Li5CuS3 (space group I-4m2), ion: Li, by: vacancy
functional: the learned potential PET-MAD (on structures that it relaxed and DFT didn't)
MLIP energy barrier for lithium migration via the vacancy mechanism: 0.35 eV
ML-potential V_Li diffusion barrier E_mig for transport in all three directions: 0.50 eV

Li3Ni2In3O8 (space group F222), ion: Li, by: vacancy
functional: the learned potential PET-OMat (on structures that it relaxed and DFT didn't)
MLIP energy barrier for lithium migration via the vacancy mechanism: 1.00 eV
ML-potential V_Li diffusion barrier E_mig for transport in all three directions: 1.00 eV

Li2SrSiO4 (space group I-42m), ion: Li, by: vacancy
functional: the learned potential PET-MAD (on structures that it relaxed and DFT didn't)
MLIP energy barrier for lithium migration via the vacancy mechanism: 0.96 eV
ML-potential V_Li diffusion barrier E_mig for transport in all three directions: 1.76 eV

Li2Mn(OH)6 (space group R3), ion: Li, by: vacancy
functional: the learned potential PET-OMat (on structures that it relaxed and DFT didn't)
MLIP energy barrier for lithium migration via the vacancy mechanism: 0.88 eV
ML-potential V_Li diffusion barrier E_mig for transport in all three directions: 1.11 eV

Li3FeSiO5 (space group C2), ion: Li, by: vacancy
functional: the learned potential PET-OMat (on structures that it relaxed and DFT didn't)
MLIP energy barrier for lithium migration via the vacancy mechanism: 0.74 eV
ML-potential V_Li diffusion barrier E_mig for transport in all three directions: 0.87 eV